Computed values

We ran r2SCAN meta-GGA on HgPb7 (Fm-3m) and found that its B0 is 44 GPa.
We ran r2SCAN+rVV10 on SrRhP (Pnma, No. 62) and found that its B0 is 51 GPa.
We ran r2SCAN meta-GGA on Fe₂₀Al₃B₆ (Fm3̄m, No. 225) and found that its B0 is 186 GPa.
When SrGe₄O₉ (P321, No. 150) is calculated with r2SCAN meta-GGA, the B0 is 100 GPa.
When AuInTe2 (I-42m) is calculated with r2SCAN+rVV10, the B0 is 23 GPa.
We ran r2SCAN+rVV10 on Ba₂TeBr₂ (P3̄m1, No. 164) and found that its B0 is 30 GPa.
When CaLaCrTiO₆ (Pc, No. 7) is calculated with r2SCAN+U, the B0 is 191 GPa.
When zinc-blende beryllium polonide (F4̄3m, No. 216) is calculated with r2SCAN meta-GGA, the B0 is 51 GPa.
We ran r2SCAN meta-GGA on WNi₆Al (P4/mmm, No. 123) and found that its B0 is 231 GPa.
We ran DFT (PBEsol) on Ca₃N (P6₃/mcm, No. 193) and found that its B0 is 27 GPa.
When ZnVO(SeO3)2 (P21/c) is calculated with r2SCAN+U, the B0 is 39 GPa.
When ZnCr₃(SO₄)₆ (R3, No. 146) is calculated with r2SCAN+U, the B0 is 59 GPa.
When SrMg₂Ga₂N₄ (Cm, No. 8) is calculated with r2SCAN meta-GGA, the B0 is 129 GPa.
We ran r2SCAN+rVV10 on V₆RhSi (Pm3̄, No. 200) and found that its B0 is 223 GPa.
We ran r2SCAN meta-GGA on MgGeTeO₆ (P3̄1c, No. 163) and found that its B0 is 138 GPa.
When anti-CdI2-type Ti2O (P-3m1) is calculated with r2SCAN+D4, the B0 is 200 GPa.